crystal	symmetry	functional	result
Si6 Ta1 V2	C222, orthorhombic	r2SCAN	formation enthalpy -0.44 eV atom⁻¹
As1 O4 Ta1	Cmc21, orthorhombic	PBEsol	volume per atom 13.0 A^3/atom